Relaxed structures from a DFT study of Cr on Si's site at the C core of the Frank partial of vacancy type in SiC (P63mc)

They can include metastable forms and reference structures, such as a clean host or a free molecule. Learned potentials proposed many of the starting structures, and made any amorphous part.

The defect in the dipole's cell (C360CrSi359, charge -2, net moment 2 μB), relaxed in r2SCAN:
720
Lattice="15.9459 -19.0004 0.0069 16.0182 19.0004 0.1043 0 0 12.3107" pbc="T T T"
C 14.193 -6.484 0.044
Si 24.8 -8.032 0.065
C 19.48 -6.545 0.06
Si 15.98 -5.925 0.057
Si 21.236 -5.858 0.065
C 16.024 -4.056 0.084
C 21.249 -3.998 0.077
C 10.698 -3.71 0.058
Si 17.791 -3.432 0.084
Si 12.534 -3.324 0.088
C 17.859 -1.562 0.106
Si 16.122 -0.929 0.123
Si 21.347 -0.898 0.097
C 16.103 0.934 0.14
C 21.237 0.92 0.132
Si 19.523 1.544 0.124
C 9.018 2.884 0.094
C 14.288 3.416 0.133
C 19.488 3.419 0.109
Si 10.727 3.743 0.127
Si 21.258 3.965 0.1
Si 16.031 4.057 0.119
C 10.697 5.613 0.1
Si 7.127 5.748 0.061
C 21.28 5.839 0.09
C 16.011 5.933 0.101
Si 12.46 6.381 0.102
Si 17.775 6.566 0.094
C 7.131 7.657 0.062
C 12.471 8.261 0.087
Si 10.663 8.69 0.081
Si 15.995 9.079 0.083
C 10.665 10.57 0.067
C 12.649 -1.495 0.161
Si 10.936 -0.815 0.191
C 11.004 0.964 0.225
Si 14.372 1.555 0.167
Cr 9.024 0.879 0.481
Si 6.377 0.245 1.29
C 7.989 -3.335 1.43
Si 4.46 -2.311 1.436
C 4.509 -0.357 1.366
C 16.792 -16.753 1.491
C 18.625 -14.201 1.528
C 13.242 -14.035 1.52
Si 15.035 -13.488 1.526
C 15.048 -11.567 1.548
C 9.735 -11.1 1.528
Si 13.289 -10.822 1.543
C 7.945 -8.393 1.509
Si 11.514 -8.148 1.543
C 6.161 -5.685 1.486
Si 7.966 -5.24 1.474
C 2.633 -2.903 1.462
Si 0.793 0.323 1.454
C 6.362 2.278 1.494
Si 2.67 2.877 1.484
Si 20.413 -13.519 1.551
C 20.406 -11.589 1.574
Si 18.612 -10.995 1.563
C 18.6 -9.096 1.578
C 13.267 -8.927 1.556
C 23.926 -8.744 1.601
Si 16.831 -8.454 1.574
Si 22.12 -8.301 1.593
C 16.842 -6.565 1.593
C 22.117 -6.436 1.602
C 11.516 -6.264 1.556
Si 18.61 -5.932 1.6
Si 13.336 -5.826 1.583
Si 23.865 -5.7 1.604
C 18.641 -4.062 1.619
C 13.387 -3.976 1.62
C 23.841 -3.886 1.607
Si 15.174 -3.411 1.626
Si 20.395 -3.397 1.618
Si 9.805 -3.012 1.596
Si 25.486 -2.95 1.606
C 29.114 -2.931 1.598
C 20.48 -1.544 1.635
Si 24.216 -1.066 1.6
Si 18.725 -0.931 1.644
C 30.907 -0.305 1.582
C 25.292 0.466 1.568
Si 27.189 0.527 1.588
C 27.379 2.523 1.605
Si 29.19 3.025 1.607
Si 8.067 3.299 1.607
C 22.099 3.349 1.639
Si 23.886 3.78 1.611
Si 18.644 4.049 1.647
C 8.038 5.22 1.61
C 23.938 5.64 1.616
C 13.373 5.847 1.644
C 18.642 5.929 1.634
Si 25.758 5.995 1.623
Si 9.785 6.103 1.63
Si 15.128 6.538 1.638
Si 20.423 6.493 1.628
C 9.801 7.987 1.621
Si 7.986 8.379 1.602
C 15.125 8.426 1.624
C 20.419 8.383 1.618
Si 23.996 8.712 1.62
Si 13.331 8.948 1.623
Si 18.659 9.069 1.618
C 13.32 10.847 1.61
C 18.643 10.971 1.607
Si 11.51 11.31 1.605
Si 22.202 11.403 1.607
Si 16.86 11.632 1.607
C 11.496 13.223 1.599
C 16.843 13.555 1.595
Si 13.216 14.097 1.598
Si 18.639 14.17 1.588
Si 14.973 16.758 1.583
C 15.255 -1.548 1.66
Si 13.527 -0.905 1.689
C 13.534 0.935 1.713
C 18.667 0.929 1.663
Si 22.192 1.479 1.679
Si 16.944 1.563 1.673
C 11.674 3.336 1.683
C 16.89 3.441 1.658
Si 13.406 3.995 1.669
C 9.874 -1.159 1.767
Si 11.786 1.521 1.751
C 8.657 -0.164 2.196
C 7.235 -0.632 2.687
Si 7.149 -2.558 2.934
Si 3.567 0.304 2.94
C 14.051 -16.691 3.037
Si 15.876 -16.099 3.036
Si 8.847 -7.859 3.049
C 8.83 -5.957 3.029
Si 5.302 -4.968 3.019
C 5.326 -3.032 2.986
C 1.726 -0.327 2.98
C 3.594 2.235 3.015
Si 5.41 2.908 3.039
C 15.921 -14.172 3.061
Si 17.717 -13.556 3.071
Si 12.386 -13.299 3.062
C 17.722 -11.636 3.096
C 12.39 -11.381 3.078
Si 15.946 -10.968 3.091
Si 21.269 -10.883 3.12
Si 10.639 -10.574 3.07
C 15.937 -9.071 3.107
C 21.254 -8.996 3.127
C 10.602 -8.679 3.076
Si 14.178 -8.363 3.1
Si 19.475 -8.431 3.122
Si 24.8 -8.032 3.142
C 14.193 -6.484 3.119
C 19.48 -6.546 3.137
C 24.8 -6.164 3.143
Si 15.98 -5.925 3.133
Si 21.236 -5.858 3.142
Si 10.656 -5.571 3.093
Si 26.519 -5.248 3.145
C 10.698 -3.7 3.134
Si 22.989 -3.304 3.146
C 26.491 -3.324 3.144
Si 28.159 -2.321 3.137
C 23.147 -1.419 3.145
C 28.084 -0.27 3.127
Si 29.964 0.353 3.125
Si 24.454 1.26 3.097
C 24.714 3.099 3.144
Si 26.545 3.317 3.148
C 5.39 4.87 3.082
Si 7.125 5.746 3.137
C 7.131 7.655 3.139
C 10.665 10.569 3.145
C 21.303 10.838 3.147
C 15.975 10.982 3.148
Si 14.175 11.557 3.147
Si 19.536 11.575 3.145
C 14.148 13.497 3.137
C 19.521 13.494 3.13
Si 15.928 14.188 3.133
C 15.907 16.116 3.121
Si 17.728 16.748 3.105
C 16.023 -4.056 3.159
C 21.249 -3.998 3.154
Si 17.791 -3.432 3.161
Si 12.539 -3.329 3.163
C 17.858 -1.562 3.182
C 12.662 -1.502 3.23
Si 16.121 -0.93 3.196
Si 21.347 -0.898 3.174
C 16.1 0.934 3.214
C 21.237 0.92 3.209
Si 19.524 1.544 3.2
Si 14.368 1.554 3.239
C 8.987 2.875 3.193
C 14.288 3.415 3.21
C 19.488 3.419 3.186
Si 10.735 3.756 3.211
Si 21.258 3.965 3.178
Si 16.031 4.057 3.196
C 26.611 5.25 3.16
C 10.69 5.613 3.181
C 21.28 5.839 3.167
C 16.01 5.932 3.179
Si 23.08 6.314 3.157
Si 12.461 6.381 3.18
Si 17.775 6.566 3.172
C 23.079 8.196 3.158
C 12.47 8.259 3.165
C 17.77 8.461 3.16
Si 10.662 8.689 3.158
Si 21.324 8.943 3.156
Si 15.994 9.078 3.16
Si 10.95 -0.854 3.277
C 11.019 0.929 3.333
Si 9.209 1.04 3.491
Si 6.329 0.205 4.334
C 4.482 -0.369 4.448
C 7.99 -3.334 4.502
C 2.623 -2.909 4.542
Si 4.446 -2.321 4.515
Si 0.79 0.322 4.533
C 16.79 -16.754 4.569
C 18.624 -14.201 4.606
C 13.242 -14.035 4.598
Si 15.036 -13.488 4.604
Si 20.411 -13.518 4.628
C 15.048 -11.567 4.625
C 9.735 -11.1 4.606
Si 18.611 -10.995 4.64
Si 13.289 -10.821 4.62
C 13.268 -8.927 4.633
C 7.946 -8.393 4.587
Si 11.514 -8.148 4.619
C 11.516 -6.262 4.632
C 6.161 -5.685 4.563
Si 7.967 -5.239 4.553
C 25.292 0.466 4.646
C 6.349 2.277 4.565
Si 2.667 2.876 4.562
C 20.405 -11.588 4.651
C 18.599 -9.095 4.655
C 23.926 -8.744 4.679
Si 16.831 -8.454 4.651
Si 22.119 -8.3 4.67
C 16.842 -6.565 4.67
C 22.117 -6.436 4.68
Si 18.61 -5.932 4.678
Si 13.337 -5.828 4.66
Si 23.865 -5.7 4.681
C 18.641 -4.062 4.696
C 13.39 -3.978 4.696
C 23.841 -3.886 4.685
Si 15.177 -3.413 4.702
Si 20.395 -3.397 4.696
Si 9.809 -3.011 4.68
Si 25.486 -2.95 4.684
C 29.113 -2.932 4.676
C 15.261 -1.55 4.736
C 20.48 -1.544 4.711
Si 24.215 -1.066 4.678
Si 18.725 -0.931 4.72
C 30.905 -0.306 4.66
Si 27.189 0.527 4.665
C 18.667 0.929 4.738
Si 16.944 1.562 4.747
C 27.379 2.523 4.683
Si 29.19 3.024 4.685
Si 8.036 3.312 4.707
C 22.099 3.348 4.717
C 16.89 3.441 4.735
Si 23.886 3.78 4.689
Si 13.409 3.994 4.747
Si 18.645 4.048 4.724
C 8.031 5.222 4.692
C 23.938 5.64 4.694
C 13.372 5.846 4.722
C 18.642 5.929 4.712
Si 25.758 5.994 4.701
Si 9.78 6.105 4.712
Si 15.128 6.538 4.716
Si 20.423 6.493 4.706
C 9.799 7.987 4.699
Si 7.985 8.38 4.68
C 15.124 8.425 4.702
C 20.419 8.382 4.697
Si 23.996 8.711 4.697
Si 13.331 8.947 4.701
Si 18.659 9.068 4.697
C 13.32 10.846 4.688
C 18.642 10.97 4.687
Si 11.51 11.31 4.683
Si 22.202 11.403 4.685
Si 16.858 11.63 4.685
C 11.495 13.223 4.677
C 16.84 13.552 4.674
Si 13.216 14.096 4.675
Si 18.634 14.166 4.666
Si 14.972 16.757 4.661
Si 13.535 -0.91 4.765
C 13.55 0.931 4.792
Si 11.815 1.512 4.847
Si 22.192 1.479 4.757
C 11.675 3.327 4.761
C 9.933 -1.175 4.859
C 8.754 -0.076 5.146
C 7.279 -0.568 5.71
Si 7.175 -2.52 5.995
Si 3.561 0.301 6.02
C 14.051 -16.691 6.115
Si 15.876 -16.1 6.115
C 15.921 -14.172 6.139
Si 17.717 -13.556 6.149
Si 12.386 -13.299 6.14
Si 10.639 -10.574 6.147
Si 8.848 -7.858 6.126
C 8.832 -5.956 6.106
Si 5.31 -4.957 6.095
C 5.342 -3.012 6.061
C 1.722 -0.327 6.061
C 3.59 2.234 6.092
Si 5.406 2.906 6.113
C 17.722 -11.636 6.173
C 12.39 -11.381 6.156
Si 15.946 -10.968 6.169
Si 21.267 -10.881 6.198
C 15.937 -9.071 6.184
C 21.253 -8.995 6.204
C 10.602 -8.679 6.153
Si 14.179 -8.364 6.177
Si 19.474 -8.43 6.199
Si 24.799 -8.031 6.22
C 14.194 -6.485 6.197
C 19.479 -6.545 6.215
C 24.8 -6.164 6.22
Si 15.981 -5.926 6.211
Si 21.236 -5.858 6.22
Si 10.659 -5.574 6.171
Si 26.519 -5.248 6.222
C 16.025 -4.057 6.236
C 21.249 -3.998 6.232
C 10.703 -3.708 6.212
Si 17.792 -3.432 6.238
Si 12.544 -3.333 6.24
Si 22.989 -3.304 6.224
C 26.491 -3.324 6.221
Si 28.159 -2.321 6.215
C 23.147 -1.418 6.223
C 28.084 -0.27 6.206
Si 29.964 0.353 6.204
Si 24.454 1.26 6.175
C 24.714 3.099 6.222
Si 26.545 3.317 6.226
C 5.388 4.87 6.16
C 26.611 5.25 6.238
Si 7.121 5.751 6.218
C 21.28 5.839 6.245
Si 23.08 6.314 6.235
Si 17.776 6.566 6.25
C 7.13 7.658 6.217
C 23.079 8.196 6.235
C 12.47 8.259 6.243
C 17.769 8.461 6.238
Si 10.662 8.69 6.236
Si 21.324 8.943 6.234
Si 15.994 9.078 6.239
C 10.664 10.57 6.222
C 21.304 10.839 6.226
C 15.975 10.982 6.227
Si 14.175 11.557 6.225
Si 19.539 11.578 6.222
C 14.148 13.496 6.216
C 19.527 13.501 6.207
Si 15.927 14.188 6.211
C 15.905 16.116 6.2
Si 17.725 16.748 6.185
C 17.862 -1.563 6.259
C 12.681 -1.507 6.312
Si 16.126 -0.931 6.274
Si 21.347 -0.899 6.252
C 16.108 0.933 6.291
C 21.236 0.919 6.287
Si 19.523 1.543 6.278
Si 14.38 1.553 6.318
C 8.988 2.869 6.269
C 14.29 3.414 6.287
C 19.488 3.419 6.263
Si 10.734 3.753 6.29
Si 21.258 3.965 6.255
Si 16.033 4.057 6.273
C 10.69 5.611 6.258
C 16.011 5.932 6.256
Si 12.461 6.381 6.258
Si 10.973 -0.863 6.362
C 11.039 0.925 6.417
Si 9.223 1.029 6.554
Si 6.357 0.23 7.395
C 4.497 -0.36 7.52
C 16.791 -16.753 7.648
C 6.165 -5.68 7.64
Si 7.969 -5.231 7.627
C 7.997 -3.322 7.574
C 2.63 -2.904 7.619
Si 4.456 -2.31 7.59
Si 0.793 0.322 7.613
C 6.353 2.285 7.641
Si 2.668 2.876 7.641
C 18.624 -14.201 7.684
C 13.242 -14.035 7.675
Si 15.036 -13.488 7.682
Si 20.41 -13.518 7.707
C 15.048 -11.568 7.703
C 20.405 -11.588 7.729
C 9.735 -11.1 7.684
Si 18.611 -10.994 7.718
Si 13.29 -10.822 7.698
C 18.599 -9.095 7.733
C 13.268 -8.928 7.711
Si 16.83 -8.453 7.729
C 7.946 -8.392 7.665
Si 22.119 -8.3 7.748
Si 11.515 -8.15 7.697
C 16.841 -6.565 7.748
C 11.519 -6.267 7.709
Si 13.338 -5.83 7.738
C 30.907 -0.305 7.739
C 25.292 0.466 7.724
Si 27.189 0.527 7.743
Si 18.638 14.17 7.743
Si 14.973 16.757 7.74
C 23.925 -8.742 7.757
C 22.116 -6.435 7.758
Si 18.609 -5.931 7.756
Si 23.865 -5.7 7.759
C 18.641 -4.062 7.774
C 13.394 -3.981 7.774
C 23.841 -3.886 7.762
Si 15.18 -3.414 7.781
Si 20.395 -3.397 7.774
Si 9.816 -3.011 7.755
Si 25.486 -2.95 7.761
C 29.114 -2.931 7.754
C 15.271 -1.552 7.814
C 20.48 -1.544 7.79
Si 24.215 -1.066 7.755
Si 13.55 -0.911 7.844
Si 18.725 -0.932 7.8
C 18.669 0.929 7.817
Si 22.191 1.479 7.834
Si 16.946 1.562 7.827
C 27.379 2.523 7.761
Si 29.19 3.024 7.763
Si 8.041 3.314 7.784
C 11.68 3.329 7.836
C 22.098 3.348 7.794
C 16.891 3.44 7.812
Si 23.886 3.78 7.767
Si 13.412 3.995 7.824
Si 18.645 4.048 7.802
C 8.032 5.224 7.768
C 23.939 5.64 7.771
C 13.373 5.847 7.799
C 18.642 5.929 7.79
Si 25.758 5.995 7.778
Si 9.78 6.106 7.79
Si 15.129 6.539 7.794
Si 20.423 6.493 7.783
C 9.799 7.989 7.776
Si 7.984 8.382 7.758
C 15.124 8.426 7.78
C 20.42 8.383 7.775
Si 23.996 8.712 7.775
Si 13.331 8.948 7.779
Si 18.659 9.07 7.775
C 13.32 10.847 7.766
C 18.643 10.972 7.764
Si 11.51 11.31 7.761
Si 22.203 11.406 7.762
Si 16.86 11.632 7.763
C 11.495 13.223 7.755
C 16.843 13.555 7.751
Si 13.216 14.097 7.753
C 9.945 -1.176 7.932
C 13.563 0.93 7.87
Si 11.832 1.515 7.925
C 8.765 -0.065 8.2
C 7.286 -0.557 8.78
C 5.349 -3.007 9.137
Si 7.181 -2.513 9.067
C 1.734 -0.325 9.14
Si 3.581 0.304 9.097
C 14.052 -16.691 9.193
Si 15.877 -16.099 9.192
C 15.921 -14.172 9.217
Si 17.717 -13.556 9.227
Si 12.386 -13.298 9.218
C 12.39 -11.38 9.234
Si 15.946 -10.968 9.246
Si 10.639 -10.574 9.225
C 10.602 -8.678 9.231
Si 8.847 -7.856 9.203
C 8.832 -5.953 9.182
Si 10.661 -5.578 9.246
Si 5.313 -4.953 9.172
C 3.597 2.236 9.171
Si 5.412 2.91 9.19
C 5.39 4.872 9.238
C 17.722 -11.636 9.251
Si 21.267 -10.881 9.276
C 15.937 -9.071 9.262
C 21.253 -8.995 9.282
Si 14.179 -8.363 9.256
Si 19.474 -8.43 9.277
Si 24.799 -8.031 9.298
C 14.193 -6.484 9.277
C 19.479 -6.545 9.293
C 24.8 -6.164 9.298
Si 15.98 -5.925 9.29
Si 21.236 -5.858 9.298
Si 26.519 -5.248 9.3
C 16.024 -4.056 9.317
C 21.249 -3.998 9.31
C 10.71 -3.716 9.284
Si 17.791 -3.432 9.318
Si 12.549 -3.335 9.317
Si 22.989 -3.304 9.302
C 26.49 -3.324 9.299
Si 28.159 -2.32 9.292
C 17.861 -1.563 9.34
C 23.147 -1.418 9.301
Si 21.347 -0.898 9.33
C 28.084 -0.269 9.283
Si 29.964 0.354 9.282
Si 24.454 1.26 9.252
C 8.995 2.874 9.343
C 24.713 3.099 9.3
Si 26.545 3.317 9.304
C 19.488 3.419 9.341
Si 21.258 3.965 9.333
C 26.611 5.25 9.316
C 10.691 5.616 9.333
Si 7.122 5.753 9.295
C 21.28 5.839 9.323
C 16.012 5.933 9.334
Si 23.08 6.314 9.312
Si 12.462 6.383 9.336
Si 17.776 6.567 9.327
C 7.13 7.66 9.293
C 23.079 8.197 9.313
C 12.47 8.26 9.32
C 17.77 8.462 9.316
Si 10.662 8.691 9.314
Si 21.324 8.944 9.312
Si 15.995 9.079 9.316
C 10.664 10.57 9.3
C 21.305 10.841 9.303
C 15.976 10.983 9.304
Si 14.176 11.558 9.303
Si 19.54 11.581 9.3
C 14.149 13.498 9.293
C 19.53 13.504 9.285
Si 15.93 14.19 9.289
C 15.91 16.118 9.278
Si 17.732 16.75 9.262
C 12.694 -1.511 9.385
Si 10.994 -0.864 9.425
Si 16.125 -0.931 9.356
C 16.109 0.932 9.372
C 21.236 0.919 9.365
Si 19.523 1.543 9.357
Si 14.382 1.554 9.4
C 14.292 3.415 9.365
Si 10.741 3.759 9.366
Si 16.034 4.057 9.351
C 11.057 0.923 9.484
Si 9.252 1.044 9.613
Si 6.385 0.255 10.485
C 4.524 -0.357 10.605
C 16.793 -16.753 10.725
C 7.946 -8.392 10.742
C 6.165 -5.679 10.717
Si 7.969 -5.23 10.705
C 8 -3.318 10.653
C 2.637 -2.901 10.697
Si 4.467 -2.307 10.668
Si 0.796 0.323 10.689
C 6.364 2.287 10.72
Si 2.67 2.877 10.718
C 18.625 -14.201 10.762
C 13.242 -14.034 10.753
Si 15.036 -13.488 10.759
Si 20.413 -13.519 10.785
C 15.048 -11.567 10.781
C 20.406 -11.589 10.808
C 9.735 -11.1 10.761
Si 18.612 -10.995 10.796
Si 13.289 -10.822 10.776
C 18.599 -9.095 10.811
C 13.268 -8.927 10.789
C 23.926 -8.743 10.835
Si 16.831 -8.454 10.807
Si 22.119 -8.3 10.826
Si 11.514 -8.149 10.775
C 16.842 -6.565 10.826
C 22.117 -6.435 10.835
C 11.517 -6.265 10.789
Si 18.609 -5.932 10.834
Si 13.336 -5.827 10.818
Si 23.865 -5.7 10.837
C 23.841 -3.886 10.84
Si 9.825 -3.03 10.822
Si 25.486 -2.95 10.839
C 29.114 -2.931 10.831
Si 24.215 -1.066 10.833
C 30.908 -0.305 10.816
C 25.292 0.466 10.801
Si 27.189 0.527 10.821
C 27.379 2.523 10.839
Si 29.19 3.025 10.84
Si 23.886 3.78 10.844
C 8.034 5.229 10.84
C 23.938 5.641 10.849
Si 7.985 8.38 10.835
C 13.32 10.847 10.843
C 18.644 10.974 10.841
Si 11.51 11.31 10.838
Si 22.204 11.406 10.84
Si 16.86 11.633 10.841
C 11.496 13.224 10.832
C 16.845 13.556 10.829
Si 13.217 14.097 10.831
Si 18.642 14.173 10.821
Si 14.974 16.758 10.817
C 18.641 -4.062 10.853
C 13.389 -3.977 10.858
Si 15.176 -3.412 10.861
Si 20.395 -3.397 10.852
C 15.261 -1.549 10.898
C 20.48 -1.544 10.868
Si 13.535 -0.905 10.929
Si 18.725 -0.931 10.879
C 13.556 0.934 10.948
C 18.668 0.929 10.896
Si 22.192 1.479 10.912
Si 16.945 1.562 10.907
Si 8.063 3.314 10.871
C 11.685 3.34 10.906
C 22.098 3.348 10.872
C 16.89 3.441 10.891
Si 13.412 3.998 10.9
Si 18.645 4.048 10.88
C 13.376 5.85 10.876
C 18.642 5.929 10.867
Si 25.758 5.995 10.856
Si 9.783 6.106 10.869
Si 15.13 6.54 10.871
Si 20.423 6.493 10.861
C 9.8 7.989 10.854
C 15.125 8.427 10.857
C 20.42 8.383 10.852
Si 23.996 8.712 10.852
Si 13.332 8.948 10.857
Si 18.66 9.071 10.852
C 9.961 -1.202 10.974
Si 11.818 1.527 11.005
C 8.823 -0.132 11.179
C 7.385 -0.526 11.877
C 5.361 -2.997 12.215
Si 7.202 -2.518 12.165
C 1.733 -0.325 12.214
Si 3.579 0.306 12.173
C 3.598 2.236 12.248
C 14.052 -16.691 12.27
Si 15.877 -16.099 12.269
C 15.921 -14.171 12.294
Si 17.717 -13.556 12.304
Si 12.386 -13.298 12.295
C 17.722 -11.636 12.329
C 12.39 -11.381 12.311
Si 15.946 -10.968 12.324
Si 10.639 -10.574 12.303
C 15.937 -9.071 12.34
C 10.602 -8.678 12.309
Si 14.178 -8.363 12.334
Si 8.847 -7.858 12.281
C 8.829 -5.956 12.26
Si 10.657 -5.576 12.328
Si 5.318 -4.952 12.25
Si 24.454 1.26 12.33
Si 5.416 2.904 12.268
C 5.393 4.867 12.317
Si 17.732 16.751 12.338
Si 21.269 -10.882 12.354
C 21.253 -8.996 12.36
Si 19.475 -8.431 12.355
C 24.8 -6.164 12.376
Si 26.519 -5.248 12.378
Si 22.989 -3.304 12.379
C 26.491 -3.324 12.377
Si 28.16 -2.32 12.37
C 23.147 -1.418 12.379
C 28.084 -0.269 12.36
Si 29.964 0.354 12.359
C 24.713 3.099 12.377
Si 26.545 3.317 12.381
C 26.611 5.25 12.394
Si 23.08 6.314 12.39
C 23.079 8.197 12.39
C 17.77 8.462 12.393
Si 21.324 8.943 12.389
C 21.305 10.839 12.379
C 15.976 10.983 12.381
Si 14.175 11.558 12.38
Si 19.541 11.581 12.378
C 14.149 13.498 12.37
C 19.533 13.507 12.363
Si 15.929 14.19 12.366
C 15.909 16.118 12.354
